Simulation summary

## IrVO$_{4}$ (Cc, No. 9)
HSE06 hybrid DFT results
theoretical minimum direct energy gap: 1.22 eV

## CoAlH$_{6}$ (R$\bar{3}$, No. 148)
r2SCAN meta-GGA results
theoretical minimum direct energy gap: 1.69 eV

## CaLa$_{2}$MnO$_{6}$ (P2$_{1}$/c, No. 14)
DFT (PBE) results
theoretical minimum direct energy gap: 2.14 eV

## Ta2NbBr7 (I4/mmm)
HSE06 hybrid DFT results
theoretical minimum direct energy gap: 0.94 eV

## Cs$_{2}$MgSn (Cmcm, No. 63)
HSE06 hybrid DFT results
theoretical minimum direct energy gap: 0.69 eV

## MgMnSe$_{2}$ (Pna2$_{1}$, No. 33)
HSE06 hybrid DFT results
theoretical minimum direct energy gap: 3.53 eV

## Mg$_{2}$ZnP$_{2}$ (P$\bar{3}$m1, No. 164)
HSE06 hybrid DFT results
theoretical minimum direct energy gap: 2.37 eV

## PNH2I2 (Cm)
rev-vdW-DF2 results
theoretical minimum direct energy gap: 2.21 eV

## elpasolite Rb$_{2}$KScF$_{6}$
HSE06 hybrid DFT results
theoretical minimum direct energy gap: 8.67 eV

## NaLaO2 (C2/m)
HSE06 hybrid DFT results
theoretical minimum direct energy gap: 5.05 eV

## Cs$_{2}$LiCl$_{3}$ (Cmcm, No. 63)
HSE06 hybrid DFT results
theoretical minimum direct energy gap: 6.63 eV

## Li$_{2}$TiS$_{3}$ (C2/m, No. 12)
HSE06 hybrid DFT results
theoretical minimum direct energy gap: 1.78 eV
crystallographic density D$_{x}$: 2.69 g/cm^3
signed distance to the hull of all other phases (positive above): -35 meV atom⁻¹